DFT results

| Crystal | Space group | Method | E_mix (ref. Sc2InAlN4 and Sc2InGaN4, both Pmm2) [meV atom⁻¹] |
|---|---|---|---|
| ordered Sc0.5In0.25Al0.125Ga0.125N | Fmm2 | DFT-PBEsol | -1.405 |